Simulation summary

According to r2SCAN, YAg₂ScS₄ [P2/m, monoclinic] (remark: has imaginary modes) has an optical permittivity ε_opt of 7.38, an index of refraction (n) of 2.72, a birefringence of 0.144, a R (below Eg) of 0.213, an αe of 26.6 Å³ per formula unit and a highest polar LO phonon frequency of 331 cm⁻¹.